Computed values

WC gives Ag6CdHg2S6Se6Sn3 (P1) (remark: doubtful: it includes the strain energy of another functional's geometry) an Ag2HgSnS2Se2–Ag2CdSnS2Se2 mixing energy (P1 endmembers as reference) of -0.420 meV per atom.